Simulation summary

Q: What does MS1 give for As6Ge3MgZn2 [C2] (remark: doubtful: it includes the strain energy of another functional's geometry)?
A: The ΔEf is -0.2 eV atom⁻¹.

Q: What does r2SCAN give for MnNa2SSnTe3 [Cm]?
A: The ΔEf is -0.7 eV atom⁻¹.

Task: estimate the PBEsol result for Cs2F3O3RbW [R3].
Answer: ΔEf -2.6 eV atom⁻¹

Task: estimate the r2SCAN result for Cs3SeO4F [P-43m].
Answer: ΔEf -1.8 eV atom⁻¹

Task: estimate the SCAN+rVV10 result for Ca2GaPd3 [R-3m].
Answer: ΔEf -0.9 eV atom⁻¹

Task: estimate the HSE06 result for Br2Cl2Cs2Pt [Pmm2].
Answer: ΔEf -1.5 eV atom⁻¹

Task: estimate the HSE06 result for K2MgPbTe4 [I-42m].
Answer: ΔEf -0.8 eV atom⁻¹

Task: estimate the rVV10 result for BrF4I3Pb4 [I4mm].
Answer: ΔEf -1.8 eV atom⁻¹

Q: What does PBEsol+D3 give for InKO6Si2 [C2/c] (remark: doubtful: it includes the strain energy of another functional's geometry)?
A: The ΔEf is -2.5 eV atom⁻¹.

Q: What does PET-OMAD-S (machine-learned potential) give for K2PtS2 [Cmc21]?
A: The ΔEf is -1.0 eV atom⁻¹.

Q: What does r²SCAN+rVV10 give for ordered CdSn0.5Si0.5P2 [I-4]?
A: The ΔEf is -0.2 eV atom⁻¹.

Task: estimate the r²SCAN+SOC result for CuMgZr4 [P4/mmm].
Answer: ΔEf -0.1 eV atom⁻¹